{"compound": "YPb2", "space_group": "Cmcm, No. 63", "system": "(111) slab", "method": "r²SCAN", "specific surface energy [J m-2]": 0.8}
{"compound": "ScTiCo2", "space_group": "Fm-3m, No. 225", "system": "(110) slab", "method": "r²SCAN", "specific surface energy [J m-2]": 2.1}
{"compound": "antiperovskite Ba3SnO", "space_group": "Pm-3m", "system": "(110) surface", "method": "PBE", "specific surface energy [J m-2]": 0.4}
{"compound": "W3Tc", "space_group": "Fm-3m", "system": "(111) surface", "method": "r²SCAN", "specific surface energy [J m-2]": 3.4}
{"compound": "Ti4NbMoAl2", "space_group": "I4/mmm", "system": "(100) surface", "method": "r²SCAN", "specific surface energy [J m-2]": 2.4}
{"compound": "Cu2Al3", "space_group": "P-3m1, No. 164", "system": "(11-20) slab", "method": "r²SCAN", "specific surface energy [J m-2]": 1.1}
{"compound": "Ta4GaC3", "space_group": "P3m1", "system": "(0001) surface", "method": "r²SCAN", "specific surface energy [J m-2]": 2.3}
{"compound": "NaCuSe", "space_group": "P4/nmm, No. 129", "system": "(111) slab", "method": "PBE", "specific surface energy [J m-2]": 0.3}